Crystal & Space group & System & Functional & Remark & Result \\
\hline
Ge4SeS3 & P-1 & substitutional F impurity at the Se site, alloy with an ordered atomic arrangement & r²SCAN+rVV10 with HSE06 band edges & this method missed its lab check & most positive stable charge state 1 e; lowest stable charge state -1 e \\
In3AlAs4 & P-43m & substitutional Bi impurity at the Al site, alloy with an ordered atomic arrangement & r²SCAN+rVV10 with HSE06 band edges & a charge may not be stable & most positive stable charge state 2 e \\
rhombohedral BaTiO3 & - & substitutional Sc impurity at the Ti site & r²SCAN with HSE06 band edges & this method missed its lab check & most positive stable charge state 1 e; lowest stable charge state -1 e \\
luzonite Ga3AlAs4 & P-43m & substitutional Mo impurity at the Al site, alloy with an ordered atomic arrangement & DD-RSH-CAM & - & most positive stable charge state 1 e; lowest stable charge state -1 e \\
Ga3AlP4 & P-43m & Au on Ga's site, an ordered alloy & r²SCAN with HSE06 band edges & - & most positive stable charge state 1 e; lowest stable charge state -2 e \\
wurtzite InN & - & substitutional Li impurity at the In site & r²SCAN with HSE06 band edges & this method missed its lab check & most positive stable charge state 2 e; lowest stable charge state 0.00 e \\
ordered inverse spinel Zn2SnO4 & P4122 & substitutional Ir impurity at the Zn site, 4a site, CN = 6 (O), d_avg = 2.13 Å & DD-RSH-CAM & a further charge may be stable & most positive stable charge state 3 e; lowest stable charge state 0.00 e \\
orthorhombic Sb2Se3 & Pnma & interstitial C atom & DD-RSH-CAM & a lower state may be missing; this method missed its lab check & most positive stable charge state 4 e; lowest stable charge state -2 e \\